Calculated properties

Calculations on SrSb2O8C2 [Ccc2] with HSE06 yield a computed direct gap E_g^dir of 4.42 eV and a computed band gap in the presence of spin-orbit coupling of 4.19 eV.
Calculations on MgTb6O6Cl8 [P-3m1] (temperature: 300) with Boltzmann equation in r2SCAN+rVV10 yield a Tr(κ_L)/3 at 300 K from DFT (r2SCAN) and the Boltzmann transport equation of 10.60 W/m-K, a ratio of maximum to minimum directional lattice thermal conductivity at 300 K from the Boltzmann transport equation with the r2SCAN functional of 29.82, a r2SCAN Boltzmann-equation mean phonon linewidth relative to frequency at 300 K of 1.5 % and a r2SCAN BTE coherent share of κ_lat at 300 K of 1 %.
Calculations on TlPbTe2F2 [P21/m] with r2SCAN+rVV10 yield an E_f of -1.30 eV atom⁻¹.
Calculations on Nb2Zr [P-3m1] with r²SCAN yield an E_f of 0.07 eV atom⁻¹.